Simulation summary

According to DFT (r2SCAN), SrCaH<sub>2</sub>Cl<sub>2</sub> (P4mm) has an electron band mass of 0.60 mₑ.
At the DFT (r2SCAN) level, CsMgAsO<sub>4</sub> (R-3) shows an electron band mass of 0.46 mₑ.
According to r2SCAN+rVV10, (HCl)(Cl2) (P-1) has an electron band mass of 0.86 mₑ.
At the r2SCAN+rVV10 level, Sr<sub>3</sub>GeO (Pnma) shows an electron band mass of 0.25 mₑ.
According to r2SCAN+rVV10, Tl<sub>3</sub>TbEr<sub>2</sub>Te<sub>6</sub> (C2/m) has an electron band mass of 0.55 mₑ.
According to r2SCAN+rVV10, C<sub>6</sub>H<sub>9</sub>ClN<sub>2</sub>O<sub>6</sub>P<sub>2</sub> (P-1) has an electron band mass of 10.00 mₑ.
According to r2SCAN+rVV10, Lu(OH)<sub>2</sub>Br (P2<sub>1</sub>/m) has an electron band mass of 1.10 mₑ.
At the r2SCAN+U level, Cu<sub>3</sub>MgMn<sub>4</sub>O<sub>12</sub> (Im-3) shows an electron band mass of 1.10 mₑ.
At the r2SCAN+rVV10 level, AlPNCl<sub>5</sub> (P-1) shows an electron band mass of 4.70 mₑ.
At the DFT (r2SCAN) level, PdCrO<sub>4</sub> (Cmmm) shows an electron band mass of 0.92 mₑ.
According to r2SCAN+U+rVV10, Cr<sub>2</sub>BrCl<sub>3</sub> (Pm) has an electron band mass of 1.90 mₑ.
At the DFT (r2SCAN) level, lithium triniobate (P2<sub>1</sub>/c) shows an electron band mass of 4.50 mₑ.